## YAgSe2 [P-3m1]
r2SCAN+D3(BJ)-ATM results
calculated band gap: 1.43 eV

## monoclinic Zn₂Si₂PAs₃ [C2], (001) biaxial strain, ε_∥ = +3%, ε_⊥ = 0
PET-OMat-S (machine-learned potential) results
energy relative to the unstrained cell: 19.12 meV/atom
mean in-plane stress, positive in tension: 4.452 GPa

## tetragonal Ge₉Si [I-4]
r2SCAN+SOC results
volume: 22.5 Å³ per atom

## hexagonal TaNb₂N₃ [P6₃mc]
HSE06 results
density of states within about 0.4 eV of the Fermi level: 0.214 states/eV per atom

## VPt [P4/mmm], +1.5% biaxial strain in the (100) plane
PBEsol+SOC results
density of states within about 0.2 eV of the Fermi level: 0.755 states/eV per atom
mean Fermi velocity: 4.263 10⁵ m/s

## tetragonal BaZrAg [P4/nmm]
r2SCAN+SOC results
density of states within about 0.2 eV of the Fermi level: 1.359 states/eV per atom

## rhombohedral Mn₃Co₄Zn [R-3m]
r2SCAN+rVV10 results
net moment: 1.81 μB per atom

## SnMn2S6 [P-3m1]
r2SCAN+rVV10 results
remark: without LO-TO splitting
top optical phonon: 389 cm⁻¹

## RuPt2AuAl2 [P-4m2], on the lattice of RuPt2CuAl2
mBEEF results
density of states within about 0.2 eV of the Fermi level: 0.596 states/eV per atom

## monoclinic SrAu₂Ga [C2/m], constrained to the SrCu₂Ga lattice
PET-OMAD-S (machine-learned potential) results
remark: without LO-TO splitting
top optical phonon: 224 cm⁻¹

## trigonal In₂Ga₅AlP₈ [P3m1]
PET-MAD-S 1.6 (machine-learned potential) results
bulk modulus: 76 GPa

## orthorhombic W₂RuAg [Cmmm]
HISS results
remark: doubtful
mean Fermi velocity: 6.594 10⁵ m/s

## tetragonal Zr₄CuRh [P4/mmm]
HSE06 results
calculated band gap: 0.00 eV

## K2GeCl6 [I4/m]
GGA-PBEsol results
mean electron mass: 0.55 electron masses

## orthorhombic ScIr₂AuB₂ [Cmmm]
PET-OMat-S (machine-learned potential) results
lowest optical phonon at the zone centre (negative if imaginary): -47.07 cm⁻¹

## trigonal Sn₂S₃Te [P3m1]
LDA results
density of states within about 0.2 eV of the Fermi level: 0.285 states/eV per atom